[HISS] Ge dangling bond (backed by three O) with added H near the interface of nitrided GeO2 on Ge(001), 5.1 Å into the amorphous GeO2 from interface 1 (remark: one site in one model; shallow levels aren't counted; a lower structure may be missing): charge state stable for all Fermi levels in the Ge band gap = 0.00 e
[r²SCAN+rVV10] hexafluorobutadiene adsorbed on hydroxylated bixbyite Y2O3(111), with 3.1 bridging OH per nm², coverage 0.52 per nm², intact (remark: not checked against measurements; at best metastable, as a reacted form is lower in r2SCAN+rVV10): E_slab+ads − E_slab − E_ads,free = -2.20 eV
[ωB97M-V//ωB97X-D3(BJ)] gaseous Zr(OtBu)⁻, triplet, anion of: (tert-butoxo)zirconium (remark: the singlet is spin-contaminated, so the true gap is probably about twice this): ΔE_elec(singlet − triplet) = 0.31 eV
[RPBE//rev-vdW-DF2] elementary step Si(CH3)(OH)* + * → CH3* + SiOH* on W(110): ETS − EIS, with the adsorbed reactant as initial state = 0.64 eV
[transition-state theory on optB88-vdW//r²SCAN+rVV10] amorphous HfO2 with 6.7 OH per nm², reaction [C4H9O3P]H* + Hf(NEtMe)4 → [C4H9O3P]Hf(NEtMe)3* + HNEtMe (Hf(NEtMe)4 = tetrakis(ethylmethylamido)hafnium) at a full inhibitor layer of butylphosphonic acid (bound by BuPO3H2 + OH* → PC4H10O3* + H2O; 3.3 per nm²), less one molecule per cell,, 1.19 nm² cell, gas at 10 Pa (remark: not checked against measurements; an unconfirmed saddle; one patch of a glass that a learned potential made; with estimated vibrations): Arrhenius activation energy of the reaction from the adsorbed state at 250 °C = 0.71 eV, log k (base 10, k in s⁻¹) for the surface reaction from the adsorbed state at 250 °C = 4.3, log10 of the reaction probability per impingement at T = 250 °C = -0.2
[PBE0-D3(BJ)//ωB97X-D3(BJ)] bond breaking in a free ReF molecule to give neutral Re and F atoms (remark: not checked against measurements; includes a large, rough spin-orbit shift; a ground state's spin is unsure): bond dissociation energy (BDE) at 0 K = 4.47 eV
[r²SCAN+rVV10] H2Se adsorbed at the fluorinated (0001) face of α-Al2O3, 15.3 bridging F per square nanometre, coverage 0.73 per nm², intact (remark: not checked against measurements): E_slab+ads − E_slab − E_ads,free = -0.15 eV
[harmonic transition-state theory on optB88-vdW//rev-vdW-DF2] reaction BBB* → B2* + B* on Ru/Si-terminated CsCl-type RuSi(110) (remark: the same calculation in rev-vdW-DF2 missed its lab check on barriers; the saddle has no imaginary mode on a rigid slab; the surface itself rearranges): base-10 logarithm of the per-site reverse rate constant in s⁻¹ at 300 °C and unit coverages = 8.6
[r²SCAN+rVV10] freestanding (101)-oriented Hf0.5Zr0.5O2 thin film 8 cation layers thick, cut from the ferroelectric orthorhombic Pca2_1 phase, polar axis c, Hf and Zr in alternate planes, with 3 H2O taken up on each face and 1 × (H⁺ taken off on the positive face and H⁺ added on the negative face) per 37 Å² cell (remark: not checked against measurements): surface excess stress parallel to the cell edge of length 5.04 Å (positive values indicate tension) = 0.35 N/m, surface stress perpendicular to the 5.04 Å cell edge (tensile positive) = 1.33 N/m, magnitude of the surface shear stress along the 5.04 Å cell edge = 0.90 N/m
[PBE0-D3(BJ)//ωB97X-D3(BJ)] the gas-phase dissociative ionization e⁻ + Ru(cod)(CO)2 → Ru(CO)2 + cod⁺ + 2 e⁻, cod: 1,5-cyclooctadiene (remark: not checked against measurements): thermodynamic threshold (T = 0 K) = 11.08 eV
[PBEsol] anatase TiO2 with 1 Ga for Ti and 1 interstitial H in 8 formula units, lowest arrangement found, stress-free, space group P1, the ideal anatase cell's axes a ≤ b, single domain at 0 K and fixed strain (remark: the same calculation in r2SCAN+rVV10 missed its lab check): avg. static dielectric constant κ = 45.0, static relative permittivity along the a axis = 52.7, total (electronic + ionic) dielectric constant along b = 57.4, static relative permittivity along the c axis = 24.9
[r²SCAN+rVV10 with HSE06 band edges] rhombohedral MoS2, Co_Mo (remark: this method missed its lab check on levels): zero-phonon line energy E_ZPL for capture of an electron by the defect with charge 0 = 0.78 eV, E_rel (e⁻ capture at q = 0) = 0.15 eV, ⟨ħω⟩ (e⁻ capture, initial q = 0) = 28 meV, S (Huang–Rhys, lower bound) for e⁻ capture at q = 0 = 5.4, classical barrier height Eb for radiationless electron capture at defect charge 0 = 0.66 eV, PL FWHM (300 K, electron capture, initial charge 0) = 0.22 eV
[r2SCAN] amorphous InGaO_x (In/Ga = 3/1), In atom (bonded to 5 O; to 4 O without the defect; 2.92 Å from the defect) at interstitial H (charge -1; as a hydroxyl; nearest metals In at 2.6 Å, In at 2.8 Å, In at 2.8 Å, In at 2.9 Å and Ga at 3.0 Å) (remark: such values missed their lab check, which had only other elements; a learned potential made the glass; the structure isn't a minimum in HSE06; it may ionize in a larger cell; metals trap two of the electrons, and in HSE06 such forms are almost never as stable as charge +1; includes a lasting rearrangement of the glass): ¹¹⁵In nuclear quadrupole coupling constant (C_Q) = -384 MHz, EFG asymmetry parameter η = 0.43
[PBEsol] polar orthorhombic (Pca21) HfO2 with Si on 6.25% of the cation sites, clamped to the polar phase's (001) plane at 0% biaxial strain, in its own lowest orientation, one quasi-random Hf30Si2O64 cell (remark: not checked against measurements): minimum pseudocubic lattice parameter = 4.988 angstrom, intermediate pseudocubic lattice parameter = 5.015 angstrom, longest pseudocubic axis = 5.265 angstrom
[PBEsol] polar orthorhombic (Pca21) ZrO2 with C on 3.12% of the cation sites, stress-free, one quasi-random Zr31CO64 cell, single domain, axis 1 the long one and 3 along the polarization as counted from fluorite (remark: not checked against measurements): elastic stiffness coefficient c11 (Voigt notation) = 345 GPa, elastic stiffness coefficient c22 (Voigt notation) = 355 GPa, elastic stiffness coefficient c33 (Voigt notation) = 358 GPa, elastic stiffness coefficient c23 (Voigt notation) = 122 GPa, elastic stiffness coefficient c13 (Voigt notation) = 111 GPa, elastic stiffness coefficient c12 (Voigt notation) = 135 GPa
[RPBE//rev-vdW-DF2] reaction Rh(EtCp)(chd)(g) + 9/4 CH3OH(g) → Rh(s) + 13/2 C2H4(g) + 9/4 CO(g), chd: 1,3-cyclohexadiene (remark: this method missed its lab check, putting depositions too far uphill): reaction energy (electronic) = 3.53 eV, free energy of reaction, ΔGr, at 200 °C and a partial pressure of 1 bar for each gas = -1.42 eV, free energy of reaction, ΔGr, at 300 °C and a partial pressure of 1 bar for each gas = -2.33 eV, free energy of reaction, ΔGr, at 400 °C and a partial pressure of 1 bar for each gas = -3.23 eV
[HSE06 on r²SCAN geometries] amorphous GaZnO_x (Ga/Zn = 5/1), O atom (bonded to 3 Ga; 2.81 Å from the defect) at interstitial H (charge -1; as H on metal; nearest metals Ga at 1.5 Å, Ga at 1.8 Å, Ga at 3.0 Å, Ga at 3.1 Å and Ga at 3.2 Å) (remark: such values missed their lab check; a learned potential made the glass; usually not the lowest form at this charge): ¹⁷O quadrupolar coupling constant C_Q = 4.83 MHz
[r²SCAN+rVV10] polar Pca2₁ phase of Hf0.5Zr0.5O2 with 12.5 cat.% Gd and 12.5 cat.% Ta, stress-free, one quasi-random Hf12Zr12Gd4Ta4O64 cell: average Bader charge of Gd = 2.20 e, average Bader charge of Hf = 2.73 e, average Bader charge of Zr = 2.69 e, average Bader charge of Ta = 3.03 e, average Bader charge of O = -1.34 e
[r²SCAN+rVV10] clean C54-TiSi2(001) surface, reaction H2 → H* + H*, 1.57 nm² cell (remark: not checked against measurements; the slab has a lower form): adsorbed-product state energy with respect to the isolated reactants = -0.54 eV
[CCSD(T)//ωB97X-D3(BJ)] gas-phase dissociation MgH(OEt) → Mg(OEt) + H (remark: not checked against measurements): bond dissociation energy (BDE) at 0 K = 2.97 eV
[r²SCAN on HSE06 geometries] diamond cubic Si in Fd-3m, Ga on Si's site next to Sn on Si's site, charge 0, spin 1/2, about C3v symmetry, nucleus: Ga with 3 Si at 2.36 to 2.37 Å and 1 Sn at 2.66 Å, part of the defect, 2.66 Å from the atom with the most spin (remark: probably depends on the cell's size; the isotropic part lacks core polarization; in a test radical the isotropic part was over 25% off the all-electron value): A_iso(⁶⁹Ga) = -16.3 MHz, dipolar hyperfine coupling T(⁶⁹Ga) (A∥ = A_iso + 2T) = 32.6 MHz
[ωB97M(2)//PBE0-D3(BJ)] gas-phase reaction AlH(CH3)I → Al(CH3)I + H (remark: not checked against measurements): enthalpy of reaction at 298 K = 347.5 kJ mol⁻¹
[r²SCAN+rVV10//rev-vdW-DF2] AlHF(ads) → AlF(ads) + H(ads) on the Ir(111) surface (remark: this method puts whole depositions too far uphill; a bond is so stretched that an adsorbate may be little more than its pieces): reaction energy E_rxn, non-interacting separate adsorbates = 0.12 eV
[LDA] bilayer of α-In2Se3-type In2S3 (fourfold side down) on α-In2Se3-type In2S3 (fourfold side up) sliding from AcBbA BaAcB to AcBbA CbBaC stacking, sites lettered from the bottom, anions in capitals (remark: not checked against measurements; a layer's own planes slip at some shifts, so it may keep its form only by symmetry; the LDA lacks long-range dispersion): interlayer binding energy (in AcBbA CbBaC stacking) = 9.36 meV/Å²
[r²SCAN ΔSCF on r²SCAN+rVV10 geometries] SiO2 (amorphous, Si-CH3 coverage 4.1 nm⁻²), C atom (in C6H10; bonded to 2 H and 2 C; one of 2 alike) of reacted 3-hexyne (turned into C7H13 (with CH3 from the slab, on Si)), coverage 0.69 per nm² (remark: not checked against measurements; one small patch, and a learned potential made the glass; other products may be lower): core-level C 1s binding-energy shift (relative to C bonded to 2 H and 2 C in gaseous hexyne) = -1.86 eV, initial-state part of the C 1s shift (relative to C bonded to 2 H and 2 C in gaseous hexyne) = -0.72 eV, final-state (screening) part of the C 1s shift (relative to C bonded to 2 H and 2 C in gaseous hexyne) = -1.14 eV
[r²SCAN+rVV10] BCl3 bound to hydroxylated monoclinic ZrO2(-111), areal density of bridging OH 4.5/nm², coverage 0.75 per nm², intact (remark: a bond of the surface opens): surface distortion energy = 0.94 eV, adsorbate contribution to the deformation energy = 2.04 eV, adsorbate-slab interaction energy, excluding deformation energies = -5.65 eV, nonlocal dispersion contribution to the adsorption energy = -0.49 eV, adsorption-induced change in zero-point energy = 0.03 eV, highest adsorbate harmonic frequency = 1070 1/cm
[r2SCAN] bixbyite In2O3 in Ia-3, Hg on In's site, in its lowest form at each charge (remark: not checked against measurements): lowest principal value of the force dipole tensor at defect charge q = -1, Fermi level at the top of the valence band (positive when it dilates the crystal) = 6.1 eV, intermediate principal value of the elastic dipole tensor (positive = expansive) for charge state -1, Fermi level at the VBM = 7.7 eV, highest elastic dipole principal value for the defect with charge -1, Fermi level at the top of the valence band (expansion positive) = 7.7 eV
[RPBE on r²SCAN geometries] TiB2 in #191, Si diffusion by exchange with a vacancy, on Ti's site, paired with a vacancy of Ti, rich limits set by the pure elements or spontaneous vacancies, ignoring other compounds (remark: the same calculation in r2SCAN missed its lab check; may not be converged with the cell's size; an upper bound; diffusion in real samples may be far faster): activation energy for diffusion including vacancy formation in the titanium-rich limit = 8.81 eV, activation energy for diffusion including vacancy formation in the boron-rich limit = 5.70 eV
[rev-vdW-DF2] Cl-doped Mo(110) (one substitutional dopant, site 4.4 Å below the surface): vertical offset of Cl above the highest atoms of the clean substrate = -4.70 angstrom, distance of Cl from the ideal lattice position = 0.42 angstrom, closest chlorine–molybdenum contact distance = 2.46 angstrom, q_Bader(Cl) = -0.74 e, maximal displacement magnitude among host atoms = 0.09 angstrom
[rev-vdW-DF2] the reaction TiI4* + AlCl3* → AlCl3I* + TiI3* on Al-terminated γ-TiAl(110) (remark: DFT didn't follow the whole path): transition-state Ti–I bond length for the bond being broken = 2.67 angstrom, transition-state I–Al distance for the bond being formed = 4.64 angstrom, rigid-slab imaginary frequency at the first-order saddle point, given as a positive number = 25 1/cm, net adsorbate charge at the transition state from Bader analysis = -2.17 e, zero-point vibrational energy correction to the forward reaction barrier = -0.01 eV
[harmonic transition-state theory on rev-vdW-DF2] the reaction RhF6* + H* → RhF5* + HF* on Al/Rh-terminated RhAl(110) (remark: this method missed its lab check on barriers; the surface itself rearranges; only an estimate, as no saddle converged): base-10 logarithm of the per-site reverse rate constant in s⁻¹ at 300 °C and unit coverages = -8.6
[B2GP-PLYP-D3(BJ)//ωB97X-D3(BJ)] dissociative electron attachment to gas-phase GeBrI3 yielding I⁻ and GeBrI2 (remark: not checked against measurements): thermodynamic threshold (T = 0 K) = -0.55 eV